Simulation summary

- YAl2GaN4 in Cmmm: PBEsol (remark: without LO-TO splitting) highest optical phonon frequency at Γ 721 cm^-1
- Sr2Zr2N5 in P4/mmm: PBEsol (remark: without LO-TO splitting) highest optical phonon frequency at Γ 763 cm^-1
- tetragonal intermetallic FeCu2Ga in P4/mmm: PET-OMat-S (machine-learned potential) (remark: without LO-TO splitting) highest optical phonon frequency at Γ 258 cm^-1
- trigonal hafnium aluminum niobium nitride (HfAlNbN3) in P3m1: PET-OMat-S (machine-learned potential) (remark: without LO-TO splitting) highest optical phonon frequency at Γ 652 cm^-1
- trigonal Ge3SeTe2 in P3m1: rev-vdW-DF2 (remark: without LO-TO splitting) highest optical phonon frequency at Γ 182 cm^-1
- monoclinic C4H11NO2 in P21/c, at 3 GPa: r2SCAN+D3(BJ) (remark: without LO-TO splitting) highest optical phonon frequency at Γ 3513 cm^-1
- tetragonal intermetallic Fe7Sn in I4/mmm: PET-OMat-S (machine-learned potential) (remark: without LO-TO splitting) highest optical phonon frequency at Γ 275 cm^-1
- hexagonal scandium copper germanide (Sc2CuGe3) in P-6m2: PBEsol (remark: without LO-TO splitting) highest optical phonon frequency at Γ 268 cm^-1
- cubic intermetallic CoAgAl2 in Fm-3m: PBEsol (remark: without LO-TO splitting) highest optical phonon frequency at Γ 292 cm^-1
- rhombohedral intermetallic DyPdCu3Au in R3m: MACE-MPA-0 (machine-learned potential) (remark: without LO-TO splitting) highest optical phonon frequency at Γ 246 cm^-1
- orthorhombic yttrium niobium iron germanide (Y2Nb3FeGe4) in C222: PET-OMat-S (machine-learned potential) (remark: without LO-TO splitting) highest optical phonon frequency at Γ 281 cm^-1
- tetragonal intermetallic Fe2CoPdNi4 in P4/mmm: r2SCAN (remark: without LO-TO splitting) highest optical phonon frequency at Γ 270 cm^-1
- tetragonal SrCuOF in P4/nmm: SevenNet-0 (machine-learned potential) (remark: without LO-TO splitting) highest optical phonon frequency at Γ 373 cm^-1
- tetragonal intermetallic BaAl4 in I4/mmm, +0.75% biaxial strain in the (001) plane: PBEsol (remark: without LO-TO splitting) highest optical phonon frequency at Γ 341 cm^-1
- rhombohedral ordered Al0.5Ga0.5 in R-3m, -1% biaxial strain in the (0001) plane: r2SCAN (remark: doubtful: the k-mesh, or the interpolation on it, may be too coarse; without LO-TO splitting) highest optical phonon frequency at Γ 273 cm^-1
- monoclinic intermetallic Ru2Co2Al7 in C2/m: MACE-MPA-0 (machine-learned potential) (remark: doubtful: it relaxed to a cell whose proportions differ from the given one's by over 8%; without LO-TO splitting) highest optical phonon frequency at Γ 460 cm^-1